DFT results

Within r2SCAN, interstitial O2 in amorphous Ga-Zn-O (Ga:Zn = 1:2) (charge -2, as a peroxide ion, with O bonded to Zn at 1.98 Å, Zn at 2.03 Å, and O bonded to Zn at 1.91 Å, Zn at 2.01 Å) (remark: a learned potential made the glass) is found to have a distance between the two bonded oxygen atoms of 1.464 angstrom, a wavenumber of the highest harmonic normal mode of the defect in a frozen host of 932 1/cm and a ⟨q_Bader⟩ of those O atoms of -0.70 e.